Simulation summary

interstitial H in amorphous In-Mg oxide (In:Mg = 5:1), mean over samples, Fermi level at the conduction band minimum, against ½H2 by DFT-r2SCAN (remark: a learned potential made the glass; not checked against measurements) -> formation energy of the most favorable site in the +1 charge state -1.50 eV, formation energy E_f at the most favorable site for charge -1, with the -1 state restricted to the hydride 1.25 eV